Fe3Ir8 (C2/m), (112) surface by r2SCAN meta-GGA -> surface formation energy 2.53 J/m2